Simulation summary

α-cristobalite SiO2(101) with a single-silanol density of 4.9 nm⁻², band of the O-H stretch of hydrogen-bonded OH bonded to Si (the lower in wavenumber of 2 such; one mode per cell) at the reacting site after the step Sn-O-H* + HfCl4 → Sn-O-HfCl3* + HCl (earlier: SnCl4 binds at O-H and loses Cl as HCl, then H2O replaces the grafted group's Cl with OH, releasing HCl (three times)), A_cell = 1.6 nm² / r2SCAN+rVV10 (remark: not checked against measurements; the product may have lower forms) / infrared intensity (per cell, field normal to the surface): 99 km/mol